Simulation summary

clean Mo(110), reaction MoF6 → MoF4* + F* + F* at a full inhibitor layer of butanethiol (bound by BuSH → C4H9S* + ½ H2; 5.9 per nm²), slab cell with a surface area of 1.54 nm² / r²SCAN+rVV10 (remark: the inhibitors move aside, over an unknown barrier) / reacting Mo-F distance at the transition state, shortest of 3 1.95 Å / largest of 3 reacting Mo–F interatomic distances at the saddle point 2.94 Å / d(Mo–Mo) of the reacting atoms at the TS 4.58 Å